With PBE+D3(BJ), we obtain for orthorhombic GeMoN<sub>2</sub>F<sub>4</sub> (Amm2) (remark: doubtful) a m<sub>e</sub>* of 3.98 m₀. With DFT (LDA), we obtain for hexagonal ZrN (zirconium nitride) (P6<sub>3</sub>/mmc) (remark: doubtful) a Fermi velocity averaged over the Fermi surface of 4.889 10⁵ m/s. Calculations on tetragonal Li<sub>4</sub>Fe<sub>4</sub>As<sub>3</sub>Bi (P4mm) with MACE-MPA-0 (machine-learned potential) yield an average volume per atom of 15.5 Å³ per atom. Calculations on tetragonal ordered NaReAs<sub>0.5</sub>P<sub>0.5</sub> (P4mm) with PET-OMat-S (machine-learned potential) yield a wavenumber of the lowest-lying optical phonon at the Brillouin zone centre (negative if imaginary) of 76.76 cm^-1.